Calculations on CdAg<sub>2</sub>SiTe<sub>3</sub>Se (Cm, monoclinic) with a fit to the RPA's screening (on r²SCAN's bands) yield a range-separation parameter μ of 1.17 Å⁻¹.
Calculations on MgZnS2 (P-4m2) with a fit to the RPA's screening (on r²SCAN's bands) yield a range-separation parameter μ of 1.23 Å⁻¹.